compound	space group	case	theory	remark	substitution energy E_sub [eV]
Cd4Hg2Se5Te	P3m1	Al substituting for Hg (site 2 of 2), 1 in 6	vdW-DF3-opt1	-	-1.17
wolframite-type magnesium tungstate	-	Bi at the Mg position, 1 in every 4 substituted	optB88-vdW	doubtful: it includes the strain energy of another functional's geometry	5.71
monoclinic Sr₂SiS₄	P2₁/m	Se at the S position (site 2 of 3), 1 in every 16 substituted	HSE06	-	0.29
monoclinic Mg₂AuGa₂	C2/m	Ag at the Mg position (9-fold site), 1 in every 12 substituted	PBEsol	-	0.67
MgInSiN3	Cc	Ge substituting for Si, 1 in 8	MS0	doubtful: it includes the strain energy of another functional's geometry	2.31
tetragonal Hf₂CoAl₈	P4/mmm	Zr at the Hf position, 1 in every 8 substituted	MACE-MPA-0 (machine-learned potential)	-	-0.40
Ta2WMo2Si3	C2/c	Hf substituting for Ta, 1 in 8	HSE06	-	-0.08
orthorhombic YSc₆GaN₈	Pmm2	As at the N position (site 4 of 8), 1 in every 16 substituted	SCAN+rVV10	doubtful: it includes the strain energy of another functional's geometry	5.00